First-principles data

1. MnAg3Se4 in I-42m, tetragonal: PBEsol lowest Γ-point phonon frequency excluding acoustic modes (imaginary reported as negative) 18.01 cm-1
2. KAgF6 in R-3m, rhombohedral: LDA lowest Γ-point phonon frequency excluding acoustic modes (imaginary reported as negative) -76.43 cm-1
3. Ta5Mo4Co in P4/mmm, tetragonal: PBEsol lowest Γ-point phonon frequency excluding acoustic modes (imaginary reported as negative) 42.32 cm-1
4. Cu2HgGeS2Se2 in Fmm2, orthorhombic: PBEsol lowest Γ-point phonon frequency excluding acoustic modes (imaginary reported as negative) 34.89 cm-1